Simulation summary

AlAu2Ca2 in C2/m was studied in r2SCAN, where its Re ε_r at 633 nm wavelength equals -10 and its imaginary part of the dielectric constant at a wavelength of 633 nm equals 12.

Within r2SCAN, Ni2In2Ga in Immm is found to have a Re ε_r at 633 nm wavelength of -0.64 and an imaginary part of the dielectric constant at a wavelength of 633 nm of 15.